Calculated properties

HSE06 predicts that P-on-In defect near the interface of Al2O3 on an In-terminated InP(001) substrate (interface 1 (Al2O3 on the upper cation-terminated (001) face of InP), 3.0 Å into InP, bonded to 4 P) (remark: one site in one model; a metastable level; includes a wider rearrangement of the stack; this method missed its lab check; includes rebonding) has a trap energy E_T − E_v in InP band-edge reference, vertical transition +1 → +2 of 0.26 eV, an ionic relaxation energy in charge state +2 after a vertical transition from charge state +1 of 0.70 eV and a configuration coordinate displacement ΔQ for the +2/+1 transition of 22.0 amu^½ Å.